| compound | symmetry | system | functional | formation energy per atom [eV atom⁻¹] | observed |
|---|---|---|---|---|---|
| CaCsBr$_2$Cl | Imma | - | PBE | -2.11 | - |
| BeGeAs$_2$ | I-42d | - | r2SCANh | -0.26 | - |
| MoCrBa$_2$F$_6$ | I4/mmm | - | PBE | -2.15 | - |
| Ge$_2$AsTe | R-3m | - | r2SCAN+rVV10 | -0.02 | - |
| Cu$_2$AcLaTe$_4$ | C2/m | - | HSEsol | -1.20 | - |
| Na2CaHg3Tl3 | P63/mcm | - | r2SCAN | -0.27 | - |
| InNa$_3$Cs$_2$Te$_4$ | C222 | - | PBE | -0.91 | - |
| VTiF$_6$ | Fm-3m | - | r2SCAN | -3.51 | - |
| K3AgCoO4 | C2 | - | r2SCAN | -1.15 | - |
| AlMnLu | P4$_1$22 | - | r2SCAN | -0.39 | - |
| NaMg4As3 | R-3m | - | r2SCAN | -0.77 | - |
| NaClO$_4$·H$_2$O | C2/c | - | r2SCAN+rVV10 | -0.82 | NaClO4(H2O) (monoclinic, C2/c): formation enthalpy = -678 kJ/mol (298 K) |
| Al2V4O13 | C2/m | - | PBE | -2.50 | - |
| PdGeS | Pca21 | - | r2SCAN+rVV10 | -0.51 | - |
| TeO3 | P6322 | no spin | r2SCAN | -0.86 | TeO3 (R-3c): formation enthalpy = -348 kJ/mol (298 K) |
| Zn4TeS3 | P-43m | - | r2SCAN+rVV10 | -0.81 | - |
| Au$_3$Mn | Pmmn | - | r2SCAN | -0.23 | - |
| Cd$_4$Pt$_3$Gd | Immm | - | r2SCAN | -0.54 | - |
| U3Co13B2 | P6/mmm | - | r2SCAN | -0.15 | - |
| La2MgNiO6 | P21/c | - | PBE | -2.51 | - |
| Li2Ir3B2 | Pbam | - | PBE | -0.43 | - |
| HfNF | R-3m | - | r2SCAN+rVV10 | -2.86 | - |
| NbBeBr$_6$ | P1 | - | r2SCAN+rVV10 | -1.00 | - |
| LiAlO2 | Fd-3m | - | HSE06 | -2.83 | LiAlO2 (phase not stated): formation enthalpy = -1188.7 kJ/mol (298 K) |
| CrBe$_2$SrN$_4$ | P31c | - | r2SCAN | -0.95 | - |
| Cs5AuTe2 | R-3m | - | PBE | -0.84 | - |
| NpCu2Ge2 | I4/mmm | - | r2SCAN | -0.45 | - |
| CdAu$_7$ | P-6m2 | - | r2SCAN | -0.07 | - |
| PtNiSr | Imma | - | r2SCAN | -0.50 | - |
| SnO$_3$H$_2$ | Cm | - | r2SCAN+rVV10 | -1.42 | - |
| RbMn4AsSe3 | Cmcm | - | r2SCAN+rVV10 | -0.88 | - |
| TlYTe2 | I4/mcm | - | r2SCAN | -1.04 | - |